Simulation summary

gaseous BMe2(NH2), name: aminodimethylborane by binary-encounter-Bethe (BEB) theory on Hartree-Fock orbitals with an ωB97M-V threshold (remark: not checked against measurements) -> rate coefficient for ionization by electron impact (Maxwell–Boltzmann distribution, k_BT_e = 2 eV) 1.5e-16 m³/s, rate coefficient for ionization by electron impact (Maxwell–Boltzmann distribution, k_BT_e = 3 eV) 1.5e-15 m³/s, rate coefficient for ionization by electron impact (Maxwell–Boltzmann distribution, k_BT_e = 5 eV) 1.1e-14 m³/s, rate coefficient for ionization by electron impact (Maxwell–Boltzmann distribution, k_BT_e = 10 eV) 6.5e-14 m³/s
gaseous BCl2, name: boron dichloride by binary-encounter-Bethe (BEB) theory on Hartree-Fock orbitals with an ωB97M-V threshold (remark: not checked against measurements) -> rate coefficient for ionization by electron impact (Maxwell–Boltzmann distribution, k_BT_e = 2 eV) 2.1e-16 m³/s, rate coefficient for ionization by electron impact (Maxwell–Boltzmann distribution, k_BT_e = 3 eV) 1.6e-15 m³/s, rate coefficient for ionization by electron impact (Maxwell–Boltzmann distribution, k_BT_e = 5 eV) 1e-14 m³/s, rate coefficient for ionization by electron impact (Maxwell–Boltzmann distribution, k_BT_e = 10 eV) 5.4e-14 m³/s
gaseous NiCl(NH2), name: amidochloronickel by binary-encounter-Bethe (BEB) theory on Hartree-Fock orbitals with an ωB97M-V threshold (remark: not checked against measurements; its ionization threshold is unsure; Hartree-Fock's electronic state may differ from DFT's) -> rate coefficient for ionization by electron impact (Maxwell–Boltzmann distribution, k_BT_e = 2 eV) 2.1e-16 m³/s, rate coefficient for ionization by electron impact (Maxwell–Boltzmann distribution, k_BT_e = 3 eV) 1.8e-15 m³/s, rate coefficient for ionization by electron impact (Maxwell–Boltzmann distribution, k_BT_e = 5 eV) 1.1e-14 m³/s, rate coefficient for ionization by electron impact (Maxwell–Boltzmann distribution, k_BT_e = 10 eV) 5.9e-14 m³/s
gaseous SiH3(CF3), name: (trifluoromethyl)silane by binary-encounter-Bethe (BEB) theory on Hartree-Fock orbitals with an ωB97M-V threshold (remark: not checked against measurements) -> rate coefficient for ionization by electron impact (Maxwell–Boltzmann distribution, k_BT_e = 2 eV) 4.5e-17 m³/s, rate coefficient for ionization by electron impact (Maxwell–Boltzmann distribution, k_BT_e = 3 eV) 5.8e-16 m³/s, rate coefficient for ionization by electron impact (Maxwell–Boltzmann distribution, k_BT_e = 5 eV) 5.5e-15 m³/s, rate coefficient for ionization by electron impact (Maxwell–Boltzmann distribution, k_BT_e = 10 eV) 3.9e-14 m³/s
gaseous Ga(allyl)3, name: tris(allyl)gallium by binary-encounter-Bethe (BEB) theory on Hartree-Fock orbitals with an ωB97M-V threshold (remark: not checked against measurements) -> rate coefficient for ionization by electron impact (Maxwell–Boltzmann distribution, k_BT_e = 2 eV) 9.5e-16 m³/s, rate coefficient for ionization by electron impact (Maxwell–Boltzmann distribution, k_BT_e = 3 eV) 6.3e-15 m³/s, rate coefficient for ionization by electron impact (Maxwell–Boltzmann distribution, k_BT_e = 5 eV) 3.6e-14 m³/s, rate coefficient for ionization by electron impact (Maxwell–Boltzmann distribution, k_BT_e = 10 eV) 1.8e-13 m³/s
gaseous MoCp2(OMe)2, name: bis(cyclopentadienyl)dimethoxomolybdenum by binary-encounter-Bethe (BEB) theory on Hartree-Fock orbitals with an ωB97M-V threshold (remark: not checked against measurements; Hartree-Fock's electronic state may differ from DFT's) -> rate coefficient for ionization by electron impact (Maxwell–Boltzmann distribution, k_BT_e = 2 eV) 1.9e-15 m³/s, rate coefficient for ionization by electron impact (Maxwell–Boltzmann distribution, k_BT_e = 3 eV) 1e-14 m³/s, rate coefficient for ionization by electron impact (Maxwell–Boltzmann distribution, k_BT_e = 5 eV) 5.3e-14 m³/s, rate coefficient for ionization by electron impact (Maxwell–Boltzmann distribution, k_BT_e = 10 eV) 2.5e-13 m³/s
gaseous WFCl5, name: pentachlorofluorotungsten by binary-encounter-Bethe (BEB) theory on Hartree-Fock orbitals with an ωB97M-V threshold (remark: not checked against measurements; Hartree-Fock's electronic state may differ from DFT's) -> rate coefficient for ionization by electron impact (Maxwell–Boltzmann distribution, k_BT_e = 2 eV) 1.9e-16 m³/s, rate coefficient for ionization by electron impact (Maxwell–Boltzmann distribution, k_BT_e = 3 eV) 2.2e-15 m³/s, rate coefficient for ionization by electron impact (Maxwell–Boltzmann distribution, k_BT_e = 5 eV) 1.8e-14 m³/s, rate coefficient for ionization by electron impact (Maxwell–Boltzmann distribution, k_BT_e = 10 eV) 1.1e-13 m³/s
gaseous n-C4F9, name: nonafluorobutyl radical by binary-encounter-Bethe (BEB) theory on Hartree-Fock orbitals with an ωB97M-V threshold (remark: not checked against measurements) -> rate coefficient for ionization by electron impact (Maxwell–Boltzmann distribution, k_BT_e = 2 eV) 4e-17 m³/s, rate coefficient for ionization by electron impact (Maxwell–Boltzmann distribution, k_BT_e = 3 eV) 4.2e-16 m³/s, rate coefficient for ionization by electron impact (Maxwell–Boltzmann distribution, k_BT_e = 5 eV) 4.5e-15 m³/s, rate coefficient for ionization by electron impact (Maxwell–Boltzmann distribution, k_BT_e = 10 eV) 4.1e-14 m³/s
gaseous Se(OMe), name: methoxoselenium by binary-encounter-Bethe (BEB) theory on Hartree-Fock orbitals with an ωB97M-V threshold (remark: not checked against measurements) -> rate coefficient for ionization by electron impact (Maxwell–Boltzmann distribution, k_BT_e = 2 eV) 3.1e-16 m³/s, rate coefficient for ionization by electron impact (Maxwell–Boltzmann distribution, k_BT_e = 3 eV) 2.1e-15 m³/s, rate coefficient for ionization by electron impact (Maxwell–Boltzmann distribution, k_BT_e = 5 eV) 1.2e-14 m³/s, rate coefficient for ionization by electron impact (Maxwell–Boltzmann distribution, k_BT_e = 10 eV) 5.9e-14 m³/s
gaseous NbCl4, name: niobium tetrachloride by binary-encounter-Bethe (BEB) theory on Hartree-Fock orbitals with an ωB97M-V threshold (remark: not checked against measurements; Hartree-Fock's electronic state may differ from DFT's) -> rate coefficient for ionization by electron impact (Maxwell–Boltzmann distribution, k_BT_e = 2 eV) 2.9e-16 m³/s, rate coefficient for ionization by electron impact (Maxwell–Boltzmann distribution, k_BT_e = 3 eV) 2.5e-15 m³/s, rate coefficient for ionization by electron impact (Maxwell–Boltzmann distribution, k_BT_e = 5 eV) 1.8e-14 m³/s, rate coefficient for ionization by electron impact (Maxwell–Boltzmann distribution, k_BT_e = 10 eV) 1e-13 m³/s
gaseous CoF(CO)2, name: dicarbonylfluorocobalt by binary-encounter-Bethe (BEB) theory on Hartree-Fock orbitals with an ωB97M-V threshold (remark: not checked against measurements; Hartree-Fock's electronic state may differ from DFT's) -> rate coefficient for ionization by electron impact (Maxwell–Boltzmann distribution, k_BT_e = 2 eV) 9.1e-17 m³/s, rate coefficient for ionization by electron impact (Maxwell–Boltzmann distribution, k_BT_e = 3 eV) 7.4e-16 m³/s, rate coefficient for ionization by electron impact (Maxwell–Boltzmann distribution, k_BT_e = 5 eV) 5.6e-15 m³/s, rate coefficient for ionization by electron impact (Maxwell–Boltzmann distribution, k_BT_e = 10 eV) 3.8e-14 m³/s
gaseous AlMe(PH3), name: methyl(phosphine)aluminium by binary-encounter-Bethe (BEB) theory on Hartree-Fock orbitals with an ωB97M-V threshold (remark: not checked against measurements) -> rate coefficient for ionization by electron impact (Maxwell–Boltzmann distribution, k_BT_e = 2 eV) 1.5e-15 m³/s, rate coefficient for ionization by electron impact (Maxwell–Boltzmann distribution, k_BT_e = 3 eV) 7.2e-15 m³/s, rate coefficient for ionization by electron impact (Maxwell–Boltzmann distribution, k_BT_e = 5 eV) 3.1e-14 m³/s, rate coefficient for ionization by electron impact (Maxwell–Boltzmann distribution, k_BT_e = 10 eV) 1.2e-13 m³/s
gaseous VCl3(NCO), name: trichloro(isocyanato)vanadium by binary-encounter-Bethe (BEB) theory on Hartree-Fock orbitals with an ωB97M-V threshold (remark: not checked against measurements; Hartree-Fock's electronic state may differ from DFT's) -> rate coefficient for ionization by electron impact (Maxwell–Boltzmann distribution, k_BT_e = 2 eV) 1.8e-16 m³/s, rate coefficient for ionization by electron impact (Maxwell–Boltzmann distribution, k_BT_e = 3 eV) 1.8e-15 m³/s, rate coefficient for ionization by electron impact (Maxwell–Boltzmann distribution, k_BT_e = 5 eV) 1.5e-14 m³/s, rate coefficient for ionization by electron impact (Maxwell–Boltzmann distribution, k_BT_e = 10 eV) 9e-14 m³/s
gaseous InF3(C2H4), name: (ethylene)trifluoroindium by binary-encounter-Bethe (BEB) theory on Hartree-Fock orbitals with an ωB97M-V threshold (remark: not checked against measurements) -> rate coefficient for ionization by electron impact (Maxwell–Boltzmann distribution, k_BT_e = 2 eV) 4.1e-17 m³/s, rate coefficient for ionization by electron impact (Maxwell–Boltzmann distribution, k_BT_e = 3 eV) 5.8e-16 m³/s, rate coefficient for ionization by electron impact (Maxwell–Boltzmann distribution, k_BT_e = 5 eV) 6e-15 m³/s, rate coefficient for ionization by electron impact (Maxwell–Boltzmann distribution, k_BT_e = 10 eV) 4.6e-14 m³/s
gaseous PbO2, name: lead dioxide by binary-encounter-Bethe (BEB) theory on Hartree-Fock orbitals with an ωB97M-V threshold (remark: not checked against measurements; too low, as an outer core shell is left out) -> rate coefficient for ionization by electron impact (Maxwell–Boltzmann distribution, k_BT_e = 2 eV) 1.1e-16 m³/s, rate coefficient for ionization by electron impact (Maxwell–Boltzmann distribution, k_BT_e = 3 eV) 1e-15 m³/s, rate coefficient for ionization by electron impact (Maxwell–Boltzmann distribution, k_BT_e = 5 eV) 7.5e-15 m³/s, rate coefficient for ionization by electron impact (Maxwell–Boltzmann distribution, k_BT_e = 10 eV) 4.1e-14 m³/s
gaseous Zr(tBu)Cl3, name: (tert-butyl)trichlorozirconium by binary-encounter-Bethe (BEB) theory on Hartree-Fock orbitals with an ωB97M-V threshold (remark: not checked against measurements; Hartree-Fock's electronic state may differ from DFT's) -> rate coefficient for ionization by electron impact (Maxwell–Boltzmann distribution, k_BT_e = 2 eV) 4.1e-16 m³/s, rate coefficient for ionization by electron impact (Maxwell–Boltzmann distribution, k_BT_e = 3 eV) 3.7e-15 m³/s, rate coefficient for ionization by electron impact (Maxwell–Boltzmann distribution, k_BT_e = 5 eV) 2.7e-14 m³/s, rate coefficient for ionization by electron impact (Maxwell–Boltzmann distribution, k_BT_e = 10 eV) 1.5e-13 m³/s